Simulation summary

formula & symmetry & theory & remark & result \\
\hline
Sc2TiO5 & Cmc21 & r²SCAN & signs depend on the cell's orientation & piezoelectric charge coefficient d15 -0.3 pC/N; piezoelectric charge coefficient d24 2.3 pC/N; piezoelectric charge coefficient d31 0.1 pC/N; piezoelectric charge coefficient d32 -0.3 pC/N; piezoelectric charge coefficient d33 0.0 pC/N \\
Zn3BeS4 & I-42m & r²SCAN & signs depend on the cell's orientation & piezoelectric charge coefficient d14 -1.2 pC/N; piezoelectric charge coefficient d36 -1.0 pC/N \\
Nd4MnOSe6 & P6_3mc & r2SCAN and PBEsol+U & signs depend on the cell's orientation & piezoelectric charge coefficient d15 -17.3 pC/N; piezoelectric charge coefficient d31 -0.2 pC/N; piezoelectric charge coefficient d33 -2.2 pC/N \\
Hf2ZrPt4Sb4 & I-42m & r²SCAN & signs depend on the cell's orientation & piezoelectric charge coefficient d14 0.6 pC/N; piezoelectric charge coefficient d36 1.0 pC/N \\
monoclinic Ga2S3 & - & r²SCAN & signs depend on the cell's orientation & piezoelectric charge coefficient d31 -1.6 pC/N; piezoelectric charge coefficient d32 -2.5 pC/N; piezoelectric charge coefficient d33 1.4 pC/N; piezoelectric charge coefficient d35 -3.4 pC/N \\
CaLaAsS & R3m & r2SCAN+rVV10 and r2SCAN & signs depend on the cell's orientation & piezoelectric charge coefficient d15 -0.4 pC/N; piezoelectric charge coefficient d22 0.4 pC/N; piezoelectric charge coefficient d31 1.3 pC/N; piezoelectric charge coefficient d33 -1.7 pC/N \\
Ba2NbF8 & Cm & r2SCAN and HSE06 & signs depend on the cell's orientation & piezoelectric charge coefficient d11 -1.4 pC/N; piezoelectric charge coefficient d12 2.3 pC/N; piezoelectric charge coefficient d13 2.4 pC/N; piezoelectric charge coefficient d15 -0.4 pC/N; piezoelectric charge coefficient d24 -1.0 pC/N; piezoelectric charge coefficient d26 4.1 pC/N \\
Na2MnGeO4 & Pc & r2SCAN+U and HSE06 & signs depend on the cell's orientation & piezoelectric charge coefficient d11 -17.7 pC/N; piezoelectric charge coefficient d12 3.4 pC/N; piezoelectric charge coefficient d13 11.7 pC/N; piezoelectric charge coefficient d15 0.1 pC/N; piezoelectric charge coefficient d24 0.2 pC/N; piezoelectric charge coefficient d26 13.8 pC/N \\
CePdBi & F-43m & r2SCAN+rVV10 and HSE06 & signs depend on the cell's orientation & piezoelectric charge coefficient d14 4.8 pC/N \\
Mg2SnVO6 & P1 & r2SCAN+U and HSE06 & signs depend on the cell's orientation & piezoelectric charge coefficient d11 1.9 pC/N; piezoelectric charge coefficient d12 0.9 pC/N; piezoelectric charge coefficient d13 0.7 pC/N; piezoelectric charge coefficient d14 -4.3 pC/N; piezoelectric charge coefficient d15 10.8 pC/N; piezoelectric charge coefficient d16 -7.6 pC/N \\
BaCuFeF7 & Cc & r2SCAN+U and HSE06 & signs depend on the cell's orientation & piezoelectric charge coefficient d11 -0.7 pC/N; piezoelectric charge coefficient d12 -0.8 pC/N; piezoelectric charge coefficient d13 -0.6 pC/N; piezoelectric charge coefficient d15 2.0 pC/N; piezoelectric charge coefficient d24 1.2 pC/N; piezoelectric charge coefficient d26 2.5 pC/N \\
ZnIn2GeN4 & I-42m & r²SCAN & signs depend on the cell's orientation & piezoelectric charge coefficient d14 -6.2 pC/N; piezoelectric charge coefficient d36 -3.6 pC/N \\
SrZn(AsO4)(OH) & P2_12_12_1 & r²SCAN & signs depend on the cell's orientation & piezoelectric charge coefficient d14 -7.7 pC/N; piezoelectric charge coefficient d25 -2.4 pC/N; piezoelectric charge coefficient d36 -4.0 pC/N \\
CaGe(SO4)3 & R3c & r²SCAN & signs depend on the cell's orientation & piezoelectric charge coefficient d15 -0.6 pC/N; piezoelectric charge coefficient d22 0.9 pC/N; piezoelectric charge coefficient d31 -0.5 pC/N; piezoelectric charge coefficient d33 3.5 pC/N \\
AgIn3P2Te2 & P-4m2 & r2SCAN+rVV10 and r2SCAN & signs depend on the cell's orientation & piezoelectric charge coefficient d15 1.3 pC/N; piezoelectric charge coefficient d31 1.4 pC/N \\
BaNiFeF7 & Cc & r2SCAN+U and HSE06 & signs depend on the cell's orientation & piezoelectric charge coefficient d31 2.0 pC/N; piezoelectric charge coefficient d32 -1.0 pC/N; piezoelectric charge coefficient d33 -2.3 pC/N; piezoelectric charge coefficient d35 -0.3 pC/N \\
AgInSiSe4 & I-4 & r2SCAN+rVV10 and r2SCAN & signs depend on the cell's orientation & piezoelectric charge coefficient d14 8.8 pC/N; piezoelectric charge coefficient d15 -1.2 pC/N; piezoelectric charge coefficient d31 -2.5 pC/N; piezoelectric charge coefficient d36 3.9 pC/N \\
Ca4P6N12S & I-43m & r²SCAN & signs depend on the cell's orientation & piezoelectric charge coefficient d14 16.1 pC/N \\
ZrRuTe & F-43m & r²SCAN & signs depend on the cell's orientation & piezoelectric charge coefficient d14 -11.0 pC/N \\
ZnBeS2 & R3m & r²SCAN & signs depend on the cell's orientation & piezoelectric charge coefficient d15 0.2 pC/N; piezoelectric charge coefficient d22 1.0 pC/N; piezoelectric charge coefficient d31 -0.1 pC/N; piezoelectric charge coefficient d33 0.1 pC/N \\
Cu2MgSiTe3S & Cm & r2SCAN+rVV10 and r2SCAN & signs depend on the cell's orientation & piezoelectric charge coefficient d31 -2.0 pC/N; piezoelectric charge coefficient d32 0.2 pC/N; piezoelectric charge coefficient d33 2.8 pC/N; piezoelectric charge coefficient d35 1.1 pC/N \\
Ba3GeO5 & P-43m & r²SCAN & signs depend on the cell's orientation & piezoelectric charge coefficient d14 29.5 pC/N \\
Pd2OF3 & Pm & PBEsol+U & signs depend on the cell's orientation & piezoelectric charge coefficient d11 -1.9 pC/N; piezoelectric charge coefficient d12 0.2 pC/N; piezoelectric charge coefficient d13 3.2 pC/N; piezoelectric charge coefficient d15 -0.6 pC/N; piezoelectric charge coefficient d24 0.7 pC/N; piezoelectric charge coefficient d26 -4.0 pC/N \\
Mg3CdO4 & Pmn2_1 & r²SCAN & signs depend on the cell's orientation & piezoelectric charge coefficient d15 9.3 pC/N; piezoelectric charge coefficient d24 9.7 pC/N; piezoelectric charge coefficient d31 9.0 pC/N; piezoelectric charge coefficient d32 9.1 pC/N; piezoelectric charge coefficient d33 -20.2 pC/N \\
C4H12BKO12Sr & P1 & r2SCAN+rVV10 and r2SCAN & signs depend on the cell's orientation & piezoelectric charge coefficient d31 -0.9 pC/N; piezoelectric charge coefficient d32 -2.8 pC/N; piezoelectric charge coefficient d33 1.6 pC/N; piezoelectric charge coefficient d34 -10.4 pC/N; piezoelectric charge coefficient d35 5.1 pC/N; piezoelectric charge coefficient d36 -7.1 pC/N \\
Y4O(NO3)(OH)9 & P2_1 & r²SCAN & signs depend on the cell's orientation & piezoelectric charge coefficient d14 1.4 pC/N; piezoelectric charge coefficient d16 -1.5 pC/N; piezoelectric charge coefficient d21 -0.9 pC/N; piezoelectric charge coefficient d22 2.3 pC/N; piezoelectric charge coefficient d23 -0.7 pC/N; piezoelectric charge coefficient d25 0.9 pC/N \\
ZnMnCr4S8 & F-43m & r2SCAN and HSE06 & signs depend on the cell's orientation & piezoelectric charge coefficient d14 1.4 pC/N \\
Cd2OS & Cm & r²SCAN & signs depend on the cell's orientation & piezoelectric charge coefficient d31 8.0 pC/N; piezoelectric charge coefficient d32 -7.1 pC/N; piezoelectric charge coefficient d33 -3.9 pC/N; piezoelectric charge coefficient d35 -23.0 pC/N \\
WSeS & P-6m2 & r2SCAN+rVV10 and r2SCAN & signs depend on the cell's orientation & piezoelectric charge coefficient d22 0.0 pC/N \\
Lu5Y3O12 & I2_12_12_1 & r²SCAN & signs depend on the cell's orientation & piezoelectric charge coefficient d14 0.1 pC/N; piezoelectric charge coefficient d25 0.1 pC/N; piezoelectric charge coefficient d36 0.3 pC/N \\
ZnBe2Te3 & Cc & r²SCAN & signs depend on the cell's orientation & piezoelectric charge coefficient d31 1.1 pC/N; piezoelectric charge coefficient d32 1.3 pC/N; piezoelectric charge coefficient d33 -2.4 pC/N; piezoelectric charge coefficient d35 0.1 pC/N \\
VOF2 & P1 & r2SCAN+U and HSE06 & signs depend on the cell's orientation & piezoelectric charge coefficient d11 5.5 pC/N; piezoelectric charge coefficient d12 2.7 pC/N; piezoelectric charge coefficient d13 -0.3 pC/N; piezoelectric charge coefficient d14 0.5 pC/N; piezoelectric charge coefficient d15 -0.9 pC/N; piezoelectric charge coefficient d16 -0.9 pC/N \\